Computed values

According to GGA-PBEsol, a 2D form of VBr3 (vanadium(III) bromide) has a total magnetic moment per atom of 0.50 μB per atom. At the DFT-LDA level, WVSeTe3 (P3m1) shows a total magnetic moment per atom of 0.11 μB per atom. At the GGA-PBE level, Ni7Pd (Fm-3m) shows a total magnetic moment per atom of 0.62 μB per atom. According to r²SCAN, LaNi3B2 (P6/mmm) (lattice parameters set to LaRh3B2 values) has a total magnetic moment per atom of 0.07 μB per atom. At the GGA-PBE level, Fe2Pt3Pd3 (P4mm) (-2.25% biaxial strain in the (001) plane) shows a total magnetic moment per atom of 1.09 μB per atom. According to GGA-PBE, Fe2Ru3Ni3 (Pmmm) (+2.4% uniaxial strain along [010]) has a total magnetic moment per atom of 0.79 μB per atom. At the DFT-LDA level, ZrTi2TaVN5 (Imm2) (-4.5% uniaxial strain along [001], other dimensions held) shows a total magnetic moment per atom of 0.00 μB per atom. According to GGA-PBEsol, Fe2NiPtB4 (Pm) has a total magnetic moment per atom of 0.04 μB per atom. At the PBE+U level, LiCrF5 (P2_1/c) shows a total magnetic moment per atom of 0.00 μB per atom. At the r²SCAN0 level, alpha′-NaV2O5 (relaxed from the Pmn2_1 phase) shows a total magnetic moment per atom of 0.12 μB per atom. According to GGA-PBEsol, antiperovskite Fe3GaC (FM state) has a total magnetic moment per atom of 0.61 μB per atom. According to GGA-PBE, Ca8Rh2Co3 (Pm-3m) has a total magnetic moment per atom of 0.00 μB per atom.